Calculated properties

We ran r2SCAN on anti-CdI2-type Ti2O and found that its compression modulus is 198 GPa.